DFT results

Within RPBE-D3//r2SCAN+rVV10, CoCp(CO)2 adsorbed on fluorinated rutile SnO2(110), with 4.7 terminal F and 4.7 bridging F per nm² (adsorbed as the whole molecule, 0.78 per square nanometre) (remark: not checked against measurements; the gap nearly closes, so it's sensitive to the cell and method; depends on the slab's thickness) is found to have an adsorption energy (negative if bound) of -1.49 eV.
Within ωB97M-V//r2SCAN+rVV10, XeF2 adsorbed on hydroxylated monoclinic HfO2(001), with 7.6 bridging OH per nm² (coverage 0.95 per nm², intact) (remark: not checked against measurements; at best metastable, as a reacted form is lower in r2SCAN+rVV10) is found to have an adsorption energy (negative if bound) of -0.83 eV.
SiH3(NMe2) adsorbed on hydroxylated tetragonal SrTiO3(001), SrO-ended, with 3.3 OH that bridge two Sr and 3.3 lattice OH per nm² (adsorbed as the whole molecule, 0.83 per square nanometre) was studied in HSE06-D3//r2SCAN+rVV10 (remark: not checked against measurements; the real surface's reconstruction is left out; the surface is metastable, as it has a lower form; a bond of the surface opens), where its adsorption energy (negative if bound) equals -1.78 eV.
Within optB88-vdW//rev-vdW-DF2, CO(ads) on C-precovered Mo(110) with an C areal density of 11.6 × 10^14 cm⁻² (periodic surface cell of 1.12 square nanometres) (remark: the same calculation in rev-vdW-DF2 missed its lab check on clean surfaces; the surface itself rearranges; the layer rearranges into a lower form than its reference; the search may have missed a lower arrangement of the layer; may include a further rebuilding of the surface) is found to have an adsorption energy (negative if bound) of -1.76 eV and a change in adsorption energy from the clean surface (positive if weaker) of 0.15 eV.
RhF6 on the Si-terminated RhSi(011) surface (MnP type, axes b < a < c) with a precoverage of 7.6 Cl per nm² (periodic surface cell of 1.58 square nanometres) was studied in optB88-vdW//rev-vdW-DF2 (remark: the same calculation in rev-vdW-DF2 missed its lab check on clean surfaces; the layer rearranges into a higher form than its reference, and a lower one may exist; an adsorbed state may be short-lived; it may split as it lands), where its adsorption energy (negative if bound) equals -4.66 eV and its change in adsorption energy from the clean surface (positive if weaker) equals 1.93 eV.
Within optB88-vdW//rev-vdW-DF2, SiH3N(CH3)2 adsorbed on Ru/Si-terminated CsCl-type RuSi(110) precovered with 6.2 CO per nm² (periodic surface cell of 0.97 square nanometres) (remark: the same calculation in rev-vdW-DF2 missed its lab check on clean surfaces; the surface itself rearranges; an adsorbed state may be short-lived) is found to have an adsorption energy (negative if bound) of -1.38 eV.
Within optB88-vdW//rev-vdW-DF2, CH3OH adsorbed on Ru(0001) precovered with 5.9 CH3 per nm² (1.02 nm² cell) (remark: the same calculation in rev-vdW-DF2 missed its lab check on clean surfaces) is found to have an adsorption energy (negative if bound) of -0.63 eV and a change in adsorption energy from the clean surface (positive if weaker) of 0.15 eV.
NbBr5* on NbSi2(10-12) (Si-terminated) with 9.8 H per nm² pre-adsorbed (periodic surface cell of 1.53 square nanometres) was studied in r2SCAN+rVV10//rev-vdW-DF2 (remark: the same calculation in rev-vdW-DF2 missed its lab check on clean surfaces; the surface itself rearranges; the layer rearranges into a higher form than its reference, and a lower one may exist; it may split as it lands), where its adsorption energy (negative if bound) equals -1.50 eV.
SiH2Cl2 adsorbed on Si-terminated tetragonal WSi2(112) precovered with 14.5 Si per nm² (1.24 nm² cell) was studied in RPBE//rev-vdW-DF2 (remark: the same calculation in rev-vdW-DF2 missed its lab check on clean surfaces; the surface itself rearranges; the layer rearranges into a lower form than its reference; an adsorbed state may be short-lived; the search may have missed a lower arrangement of the layer), where its adsorption energy (negative if bound) equals -0.02 eV and its change in adsorption energy from the clean surface (positive if weaker) equals -0.19 eV.
Within r2SCAN+rVV10, acetic acid adsorbed on fluorinated MgO(111), with 13.1 bridging F per nm² (coverage 1.09 per nm², intact) (remark: not checked against measurements) is found to have an adsorption energy (negative if bound) of -0.30 eV.
HMe-amd adsorbed on Al-terminated Ni2Al3(10-11) (HMe-amd: N,N'-dimethylacetamidine) was studied in RPBE//rev-vdW-DF2 (remark: the same calculation in rev-vdW-DF2 missed its lab check), where its adsorption energy (negative if bound) equals -1.27 eV and its formation energy (against CH4(g), NH3(g) and H2(g)) equals 4.05 eV.
NF3 adsorbed on Si(100)-(2×1), with one F on each dimer atom (coverage 0.85 per nm², intact) was studied in rev-vdW-DF2//r2SCAN+rVV10 (remark: not checked against measurements; at best metastable, as a reacted form is lower in r2SCAN+rVV10), where its adsorption energy (negative if bound) equals -0.16 eV.
ZrCl4 adsorbed on chlorinated α-Al2O3(0001), with 5.1 terminal Cl and 5.1 bridging OH per nm² (coverage 0.73 per nm², intact) was studied in ωB97M-V//r2SCAN+rVV10 (remark: not checked against measurements), where its adsorption energy (negative if bound) equals -0.46 eV.
Within r2SCAN+rVV10//rev-vdW-DF2, CH2CO adsorbed on Ir(100) (remark: the same calculation in rev-vdW-DF2 missed its lab check) is found to have an adsorption energy (negative if bound) of -2.75 eV and a formation energy (against CH4(g), H2O(g) and H2(g)) of 1.54 eV.
SiHMe3 adsorbed on fluorinated wurtzite ZnO(10-10), with 11.9 F per nm² (adsorbed as the whole molecule, 0.75 per square nanometre) was studied in rev-vdW-DF2//r2SCAN+rVV10 (remark: not checked against measurements; the surface is metastable, as it has a lower form), where its adsorption energy (negative if bound) equals -0.52 eV.
IrCl3 adsorbed on Si-terminated IrSi(011) (axes b < a < c) precovered with 19.1 Ir per nm² (1.57 nm² cell) was studied in optB88-vdW//rev-vdW-DF2 (remark: the same calculation in rev-vdW-DF2 missed its lab check on clean surfaces; the surface itself rearranges; an adsorbed state may be short-lived; it may split as it lands), where its adsorption energy (negative if bound) equals -5.99 eV.
Within RPBE//rev-vdW-DF2, adsorbed SiHCl3 on NiSi(111) (mixed Ni/Si termination, Ni precoverage 7.8 nm⁻²) (periodic surface cell of 1.16 square nanometres) (remark: the same calculation in rev-vdW-DF2 missed its lab check on clean surfaces; an adsorbed state may be short-lived; it may split as it lands) is found to have an adsorption energy (negative if bound) of -0.60 eV.
Within RPBE-D3//r2SCAN+rVV10, GaMe3 adsorbed on GaN(0001), with H on three in four of the top Ga atoms (coverage 0.95 per nm², intact) (remark: not checked against measurements; the slab has an unscreened polarization field; at best metastable, as a reacted form is lower in r2SCAN+rVV10; a bond of the surface opens) is found to have an adsorption energy (negative if bound) of -0.74 eV.
Within r2SCAN+rVV10//rev-vdW-DF2, Al(Me-amd)(CH3)2 surface species on Al/Ru-terminated RuAl(110) (Me-amd: N,N'-dimethylacetamidinate) (remark: the same calculation in rev-vdW-DF2 missed its lab check; some starts fell apart, so it may be short-lived; the slab's lower magnetic state isn't used) is found to have an adsorption energy (negative if bound) of -2.47 eV and a formation energy (against Al(s), CH4(g), NH3(g) and H2(g)) of 2.78 eV.
Within r2SCAN+rVV10, EtOH adsorbate on bare TaC(100) (adsorbed as the whole molecule, 0.78 per square nanometre) (remark: this method missed its lab check) is found to have an adsorption energy (negative if bound) of -1.05 eV.
Within RPBE-D3//r2SCAN+rVV10, iPrOH adsorbed on bare rutile TiO2(110) (adsorbed as the whole molecule, 0.87 per square nanometre) (remark: depends on the slab's thickness) is found to have an adsorption energy (negative if bound) of -1.24 eV.
SiH3CH3 on Si-terminated C54 TiSi2(111) with 17.6 preadsorbed Ti atoms per nm² (periodic surface cell of 1.36 square nanometres) was studied in optB88-vdW//rev-vdW-DF2 (remark: the same calculation in rev-vdW-DF2 missed its lab check on clean surfaces; the program warned about an electronic state; an adsorbed state may be short-lived; it may split as it lands), where its adsorption energy (negative if bound) equals -2.12 eV.
Within RPBE//rev-vdW-DF2, Si2Cl6 on CoSi2(111), Si termination, precovered with 2.7 (EtCp) per nm² (periodic surface cell of 1.49 square nanometres) (remark: the same calculation in rev-vdW-DF2 missed its lab check on clean surfaces) is found to have an adsorption energy (negative if bound) of 0.37 eV.
Within RPBE-D3//r2SCAN+rVV10, SiMe3Cl adsorbed on Ge(111), with one Cl on each top Ge atom (adsorbed as the whole molecule, 0.80 per square nanometre) (remark: not checked against measurements) is found to have an adsorption energy (negative if bound) of -0.30 eV.
octafluorocyclobutane adsorbed on hydroxylated bixbyite Y2O3(111), with 3.1 bridging OH per nm² (adsorbed as the whole molecule, 0.52 per square nanometre) was studied in ωB97M-V//r2SCAN+rVV10 (remark: not checked against measurements), where its adsorption energy (negative if bound) equals -0.58 eV.
SiH3(NMe2) adsorbed on hydroxylated monoclinic ZrO2(001), with 7.5 bridging OH per nm² (adsorbed as the whole molecule, 0.93 per square nanometre) was studied in HSE06-D3//r2SCAN+rVV10 (remark: not checked against measurements; at best metastable, as a reacted form is lower in r2SCAN+rVV10), where its adsorption energy (negative if bound) equals -1.09 eV.
Ti(CH3)Cl3(ads) on Al3Ti(110) (Al-term., 7.1 CH3/nm² preadsorbed) (periodic surface cell of 1.4 square nanometres) was studied in optB88-vdW//rev-vdW-DF2 (remark: the same calculation in rev-vdW-DF2 missed its lab check on clean surfaces; an adsorbed state may be short-lived; the layer has a lower arrangement that the search missed; the search may have missed a lower arrangement of the layer; the layer is metastable), where its adsorption energy (negative if bound) equals -0.51 eV.
AlI3 adsorbed on Al/Rh-terminated RhAl(110) precovered with 15.8 Al per nm² (1.01 nm² cell) was studied in optB88-vdW//rev-vdW-DF2 (remark: the same calculation in rev-vdW-DF2 missed its lab check on clean surfaces; the surface itself rearranges), where its adsorption energy (negative if bound) equals -2.56 eV.
Within rev-vdW-DF2, SiH3CH3 on Si-terminated tetragonal MoSi2(112) with 12.1 preadsorbed O atoms per nm² (periodic surface cell of 1.24 square nanometres) (remark: this method missed its lab check on clean surfaces; the surface itself rearranges; the layer has a lower arrangement that the search missed; may include a further rebuilding of the surface) is found to have an adsorption energy (negative if bound) of -0.63 eV.
TaF5 on Si-precovered (11.8 nm⁻²), Si-terminated TaSi2(10-12) (periodic surface cell of 1.53 square nanometres) was studied in optB88-vdW//rev-vdW-DF2 (remark: the same calculation in rev-vdW-DF2 missed its lab check on clean surfaces), where its adsorption energy (negative if bound) equals -0.96 eV and its change in adsorption energy from the clean surface (positive if weaker) equals -0.11 eV.
Rh(EtCp)(cod) adsorbed on Rh(211) precovered with 1.1 (EtCp) per nm² (1.78 nm² cell, cod: 1,5-cyclooctadiene) was studied in rev-vdW-DF2 (remark: this method missed its lab check on clean surfaces; an adsorbate's ring lies on the surface, and has nearly left its metal), where its adsorption energy (negative if bound) equals -2.64 eV.
Within r2SCAN+rVV10, hexafluorobutadiene adsorbed on hydroxylated bixbyite In2O3(111), with 3.4 bridging OH per nm² (coverage 0.56 per nm², intact) (remark: not checked against measurements; electrons probably enter the slab's conduction band, so it's sensitive to the cell and method; a lower structure may have been missed; a bond of the surface opens) is found to have an adsorption energy (negative if bound) of -2.33 eV.